DFT results

Q: What does hybrid DFT (HSE06) give for Cs2KMoCl6 in Fm-3m?
A: The bulk elastic modulus is 18 GPa.

Task: estimate the SevenNet-l3i5 (machine-learned potential) result for AuAg4 in I4/m.
Answer: bulk elastic modulus 102 GPa

Q: What does PET-OMAD-S (machine-learned potential) give for Mo2P in I4/mcm?
A: The bulk elastic modulus is 254 GPa.

Task: estimate the MACE-MPA-0 (machine-learned potential) result for LuTi3N4 in P6_3/mmc.
Answer: bulk elastic modulus 252 GPa

Q: What does SevenNet-0 (machine-learned potential) give for RuWO4 in I4_1md?
A: The bulk elastic modulus is 232 GPa.

Task: estimate the MACE-MPA-0 (machine-learned potential) result for Sc4BiTe3 in Pmmm.
Answer: bulk elastic modulus 58 GPa

Q: What does DFT (PBEsol) give for Pb3Te4 in C2/m?
A: The bulk elastic modulus is 29 GPa.

Task: estimate the PET-OMat-S (machine-learned potential) result for Mg2Cd4Se5S in P1.
Answer: bulk elastic modulus 46 GPa

Task: estimate the DFT (PBEsol) result for Ta3PdPt2 in P4/mmm.
Answer: bulk elastic modulus 257 GPa

Task: estimate the HISS result for VCu3 in P6_3/mmc (remark: not the ground state).
Answer: bulk elastic modulus 109 GPa

Task: estimate the MACE-MPA-0 (machine-learned potential) result for Mg3CdPbSeTe4 in Cm.
Answer: bulk elastic modulus 30 GPa

Task: estimate the MACE-MPA-0 (machine-learned potential) result for MgNi8 in I4/mmm.
Answer: bulk elastic modulus 160 GPa

Task: estimate the PET-OMat-S (machine-learned potential) result for Zr2P2Te in Immm.
Answer: bulk elastic modulus 58 GPa

Q: What does vdW-DF give for BaPtP6 in C2/m?
A: The bulk elastic modulus is 46 GPa.

Q: What does PET-OMat-S (machine-learned potential) give for ordered MnGaAl0.5In0.5 in Cm?
A: The bulk elastic modulus is 92 GPa.

Task: estimate the DFT (r2SCAN) result for Lu2Zr2S7 in Fd-3m (lattice fixed to that of La2Zr2S7).
Answer: bulk elastic modulus 61 GPa

Q: What does DFT (r2SCAN) give for anticotunnite Li2S?
A: The bulk elastic modulus is 42 GPa.
In the lab, Li2S (Pnma) shows a bulk modulus of 137 GPa (anti-PbCl2 type).

Q: What does PET-OMat-S (machine-learned potential) give for Sc3Ru4Zn in R-3m?
A: The bulk elastic modulus is 145 GPa.

Q: What does DFT (r2SCAN) give for CrPt2Ag in P4/mmm?
A: The bulk elastic modulus is 177 GPa.

Q: What does DFT (r2SCAN) give for Fe6IrSi in R-3m (on the lattice of Fe6IrGa)?
A: The bulk elastic modulus is 156 GPa.

Q: What does PET-MAD-S 1.6 (machine-learned potential) give for CaIrInSn in Cmc2_1 (under an applied pressure of 2 GPa)?
A: The bulk elastic modulus is 82 GPa.

Q: What does DFT (r2SCAN) give for Nb3AlN in Cmcm (lattice fixed to that of Nb3GaN)?
A: The bulk elastic modulus is 219 GPa.

Q: What does hybrid DFT (HSE06) give for TiWN in P4/nmm?
A: The bulk elastic modulus is 288 GPa.

Task: estimate the hybrid DFT (HSE06) result for BaRu2BiP in I4mm.
Answer: bulk elastic modulus 69 GPa